DFT results

zinc blende boron nitride, interstitial B, charge +2, spin 1/2, about C3v symmetry, nucleus: B with 4 N at 1.47 to 1.71 Å and 1 B at 1.72 Å, 1.72 Å from the atom with the most spin, mean of 3 alike by HSE (remark: this charge is never the stable one; in a test radical the isotropic part was over 25% off the all-electron value) => principal ¹¹B hyperfine value (smallest in size) 1.59 MHz, principal ¹¹B hyperfine value (middle in size) -9.46 MHz, principal ¹¹B hyperfine value (largest in size) -10.6 MHz, core-polarization part of the isotropic ¹¹B hyperfine coupling -1.26 MHz